Computed values

Cu3SbS4 [P-43m] | HSE06 | DOS within ~0.2 eV of EF: 0.095 states/eV per atom
CrPbF6 [Fm-3m] | PBEsol | DOS within ~0.2 eV of EF: 1.007 states/eV per atom | spin polarization P close to the Fermi level: 100 % | shear modulus (VRH average): 17.81 GPa | E_VRH: 48.29 GPa | elastic stiffness coefficient c11: 135.8 GPa | elastic stiffness coefficient c12: 15.74 GPa
Ta2CrRu [P4/mmm] | vdW-DF | DOS within ~0.2 eV of EF: 0.375 states/eV per atom | Fermi-surface average of vF: 3.735 10⁵ m/s
Ru8V [I4/mmm] | WC | DOS within ~0.2 eV of EF: 1.191 states/eV per atom
Y3PdNiCuGa3 [P-6], on the lattice of Y3PdNiCuAl3 | PBEsol | DOS within ~0.2 eV of EF: 0.756 states/eV per atom
Rh3Pu [Pm-3m], biaxial ε∥ = +3%, (110) plane | MS-B86bl | DOS within ~0.2 eV of EF: 4.420 states/eV per atom | Fermi-surface average of vF: 0.946 10⁵ m/s | E_strain: 30.15 meV atom⁻¹ | mean in-plane stress σ∥ (positive = tensile): 10.10 GPa
Ga2ZnGeO6 [P4/mmm] | LDA | DOS within ~0.2 eV of EF: 0.400 states/eV per atom
NbHf3N [Pm-3m] | r2SCAN | DOS within ~0.2 eV of EF: 0.511 states/eV per atom